Simulation summary

r²SCAN with HSE06 band edges gives a S dopant on a N site in Hf$_{3}$O$_{3}$N$_{2}$ [Cm] (Wyckoff position 2a (0.62, 0, 0.69)) a transition level below conduction band (+1/-2) of 0.63 eV.
r²SCAN+rVV10 with HSE06 band edges gives S on the F site in SrBiS$_{2}$F [P4/nmm] (remark: By its imaginary polar vibration the perfect crystal would distort at 0 K, and these numbers are for the undistorted form) a transition level below conduction band (+2/+1) of 0.17 eV and a transition level below conduction band (+1/-1) of 0.11 eV.
r²SCAN with HSE06 band edges predicts that an Au interstitial in ZnAu$_{2}$F$_{8}$ [P2$_{1}$/c] (remark: further charges may be stable) has a transition level below conduction band (+1/0) of 1.04 eV and a transition level below conduction band (0/-1) of 0.63 eV.
r²SCAN+rVV10 with HSE06 band edges predicts that a Ba dopant on a Rb site in Rb$_{2}$K$_{2}$OI$_{2}$ [I4/mmm] (remark: further charges may be stable) has a transition level below conduction band (+1/0) of 0.35 eV.
r²SCAN with HSE06 band edges gives Ti on the Mg site in ilmenite-type MgTiO$_{3}$ (remark: further charges may be stable) a transition level below conduction band (0/-1) of 0.65 eV.
r²SCAN with HSE06 band edges gives Hf on the Ca site in ordered Sr$_{0.75}$Ca$_{0.25}$HfO$_{3}$ [Pm] a transition level below conduction band (0/-1) of 0.40 eV and a transition level below conduction band (-1/-2) of 0.18 eV.
HSE06 hybrid DFT gives Ti on the La site in orthorhombic La$_{2}$TiO$_{5}$ (4c position, (x, y, z) = (0.1, 0.25, 0.22)) a transition level below conduction band (0/-1) of 0.43 eV.
HSE06 hybrid DFT predicts that a Sc interstitial in YScO$_{3}$ [P6$_{3}$cm] (remark: further charges may be stable) has a transition level below conduction band (+2/+1) of 0.86 eV.
r²SCAN with HSE06 band edges predicts that a Ti dopant on a Hf site in monoclinic HfO$_{2}$ [P2$_{1}$/c] (remark: further charges may be stable; this method failed its lab check on such levels) has a transition level below conduction band (-1/-2) of 0.57 eV.
r²SCAN with HSE06 band edges gives a Co dopant on a Ca site in beta-Ca$_{3}$N$_{2}$ a transition level below conduction band (0/-1) of 0.16 eV.
HSE06 hybrid DFT predicts that a vacancy on the Ti sublattice in Rb$_{2}$Cu$_{2}$TiS$_{4}$ [P4$_{2}$/mcm] has a transition level below conduction band (-2/-3) of 0.00 eV.
DD-RSH-CAM gives a H interstitial in α-Bi$_{2}$Ti$_{4}$O$_{11}$ a transition level below conduction band (+1/0) of 0.43 eV and a transition level below conduction band (0/-1) of 0.31 eV.
r²SCAN with HSE06 band edges gives Ni on Zn's site in Zn2VN3 [Cmc21] (remark: further charges may be stable) a transition level below conduction band (0/-1) of 0.22 eV.
DD-RSH-CAM predicts that a Nb dopant on a Ti site in BaTi$_{4}$O$_{9}$ [Pmmn] (4e site (0.25, 0.54, 0.69)) has a transition level below conduction band (+1/0) of 1.24 eV and a transition level below conduction band (0/-1) of 0.28 eV.
r²SCAN with HSE06 band edges predicts that Si on Al's site in BaAlNbO5 [C2/c] (remark: further charges may be stable) has a transition level below conduction band (+1/0) of 0.52 eV.
r²SCAN with HSE06 band edges gives a Nb dopant on a Zr site in ZrF$_{4}$ [P2$_{1}$/c] a transition level below conduction band (+1/0) of 2.43 eV and a transition level below conduction band (0/-1) of 0.79 eV.